According to r2SCAN+rVV10, the reaction O-Zr(NMe2)3* + H2 → O-ZrH(NMe2)2* + HNMe2 (co-reactant's ligand exchange; following O-H* + Zr(NMe2)4 → O-Zr(NMe2)3* + HNMe2; the grafted Zr is bonded to one O and one OH of the surface) on low-cristobalite SiO₂(101) carrying 4.9 single (Q³) SiOH groups per 100 Å² (simulation box cross-sectional area: 1.63 nm2) (remark: the starting surface has a lower form) has a slab HOMO energy vs. vacuum before reaction of -4.99 eV, a position of the initial slab's lowest empty electronic state relative to E_vac of -1.20 eV and an outward dipole moment of the cell at the transition state relative to the unreacted surface of -0.15 e Å.